Simulation summary

Formula, System, Functional, Remark, Net Si growth per cycle (100 °C) [atoms/nm²], Net Ti growth per cycle (100 °C) [atoms/nm²]
"thermal ALD of TiSi2 on Si/Ti-terminated C54-TiSi2(131) (axes a < b < c) from Ti(N(CH3)2)2Cl2, then Si3H8", "doses: 10 Pa for 2 s then 100 Pa for 10 s, with 5 s purges", a mean-field microkinetic model on optB88-vdW//rev-vdW-DF2 (worse than guessing on published processes), "this model missed its lab check; growth from the precursor alone may be false; the model has no sink for the precursor's carbon, so any that stays limits growth; saturation is unsure, as dense layers rebuild the surface; no growth of TiSi2, with solid SiC favoured; that may be false, as this functional puts deposition too far uphill", 0.00, 0.00